First-principles data

Compound & Symmetry & System & experimental value & Method & Remark & Result \\
\hline
Ca$_{2}$GaSbO$_{6}$ & R-3 & (02-21) slab & - & r2SCAN & may be polar & surface energy 1.4 J/m² \\
CaSbF5 & Cmcm & - & - & r2SCAN+rVV10 & - & volume 14 Å³ per atom \\
wurtzite-derived ZnSiN$_{2}$ & - & (100) slab & - & r2SCAN+rVV10 & - & ionization energy 5.7 eV \\
Fe4GeAs3 & Pm & - & - & r2SCAN & - & volume 14 Å³ per atom \\
CuAlTeSe & I212121 & - & - & r2SCAN+rVV10 & - & density 5.11 g/cm³; energy above competing phases 26 meV/atom; cohesive energy 3.81 eV/atom \\
RbSb & P2$_{1}$/c & - & - & G0W0 from r2SCAN (with r2SCAN's spin-orbit coupling added) & - & calculated least direct gap by G0W0 with spin-orbit coupling 1.52 eV; calculated excess of the least direct gap over the band gap by G0W0 with spin-orbit coupling 0.03 eV \\
CuIn$_{2}$Ga$_{2}$Sb$_{2}$PTe$_{2}$ & I-4m2 & - & - & r2SCAN+rVV10 & - & magnetic moment 0.0 μB per atom \\
diamond-cubic Ge & - & substitutional Al atom (Al$_{\mathrm{Ge}}$) & - & a hydrogen-like model (on r2SCAN's band mass) & a hydrogen-like estimate & defect's acceptor level, above the valence-band top 0.01 eV; defect's deepest level, from the nearer band edge 0.01 eV \\
Bi$_{2}$TiO$_{5}$ & Cmc2$_{1}$ & - & - & r2SCAN & - & volume 15 Å³ per atom \\
Mg$_{4}$Ti$_{5}$NbO$_{16}$ & P1 & (001) slab & - & r2SCAN & - & surface energy 0.8 J/m² \\
MnFe7 & I4/mmm & double counting: fixed, kelvin: 600 & - & r2SCAN+DMFT at 600 K with a fixed double counting & - & magnetic ions' share of the states at the poorer edge of the gap by DMFT, taken as 0 if there is no gap or a wide band sets it 0.00 % \\
monoclinic GaTe & - & Ni at an interstitial site (Ni$_{\mathrm{i}}$) & - & the study of a defect (r2SCAN+rVV10, against HSE06's band edges) & - & defect's formation energy in mid-gap, under the growth that favours it 1.00 eV; interstitial's formation energy in mid-gap, from its element 0.74 eV \\
La$_{2}$MgHfO$_{6}$ & R-3 & - & - & PBEsol, at the ground state's structure & - & estimated depth of Ce³⁺'s 5d level below the conduction band 0.72 eV \\
PbCN$_{2}$ & Pnma & (010) slab & - & r2SCAN+rVV10 & - & semilocal ionisation energy 5.23 eV; semilocal electron affinity 3.26 eV \\
Ag$_{2}$GaAlO$_{4}$ & Pc & - & - & HSE06 & - & calculated least direct gap 2.31 eV; calculated band gap with spin-orbit coupling 2.11 eV; density 5.87 g/cm³; energy above competing phases 46 meV/atom \\
Ru$_{4}$Al$_{3}$B$_{2}$ & P4/mmm & (110) slab & - & r2SCAN & - & work function 4.9 eV \\
In$_{2}$SnSe & I-42d & - & - & HSE06 & - & calculated least direct gap 0.13 eV \\
Bi3O3S & R-3 & (01-12) surface & - & r2SCAN & - & surface energy 0.2 J/m² \\
NaGaP & C2/m & - & - & HSE06 & - & calculated least direct gap 1.37 eV; calculated band gap with spin-orbit coupling 1.03 eV; density 3.18 g/cm³; energy above competing phases -11 meV/atom \\
Pd$_{7}$B$_{3}$ & P6$_{3}$mc & - & - & r2SCAN & - & surface energy of the lowest termination of the easiest face at the B-rich limit 1.54 J/m²; work function of the lowest termination of the easiest face at the B-rich limit 4.49 eV \\
Cu2MgGeSe4 & Pmn21 & - & - & HSE06 & - & formation energy -0.6 eV per atom \\
CaSn(BO3)2 & R-3 & face: (1 0 4), atoms: as cut & - & a search for surface states (r2SCAN) & - & calculated part of the gap that surface states fill 3.06 eV; calculated reach of filled surface states into the gap 1.41 eV; calculated reach of empty surface states into the gap 1.66 eV \\
layered hexagonal MgMoN$_{2}$ & - & - & - & derived from HSE06, and from the study of doping limits (r2SCAN, against HSE06's band edges) & - & span between the two doping limits 3.36 eV \\
ZnAlAsSe & R3m & carriers: electrons & - & HSE06 & - & electron mass in HSE06, in the lightest direction 0.14 mₑ; electron mass in HSE06, in the heaviest direction 0.16 mₑ; assured density-of-states mass of the electrons in HSE06 0.14 mₑ; complexity factor of the electrons in HSE06 0.9; assured complexity factor of the electrons in HSE06 0.9; least vertical distance from the electrons' band to the next, near its edge, in HSE06 0.83 eV \\
LaRuGa2 & Pnma & - & - & r2SCAN+rVV10 & - & magnetic moment 0.0 μB per atom \\
Lu$_{2}$Ir$_{3}$Al & P6$_{3}$/mmc & - & - & r2SCAN & - & density 15.42 g/cm³; energy above competing phases -19 meV/atom; cohesive energy 6.64 eV/atom; states at Fermi level 0.41 per eV per atom \\
Sc$_{4}$Te$_{2}$Se$_{3}$ & C2/m & - & - & r2SCAN & - & magnetic moment 0.0 μB per atom \\
Nb6IrGa & Pm-3 & (110) surface & - & r2SCAN & - & work function 4.0 eV \\
Rb$_{2}$Cd$_{2}$TeO$_{6}$ & C2/m & - & - & r2SCAN & - & volume 17 Å³ per atom \\
Ba$_{2}$Sn(AsO$_{4}$)$_{2}$ & R-3m & (10-11) slab & - & r2SCAN & - & ionization energy 4.9 eV \\
La$_{2}$IrCu$_{3}$ & Pmmn & (121) slab & - & r2SCAN & - & surface energy 1.0 J/m² \\
Ca$_{3}$Al$_{2}$Si$_{3}$O$_{12}$ & Ia-3d & - & density = 3.53 g/cm³ (grossularite garnet, specific gravity of mineral) & HSE06 & - & calculated least direct gap 7.06 eV; density 3.60 g/cm³; energy above competing phases -7 meV/atom \\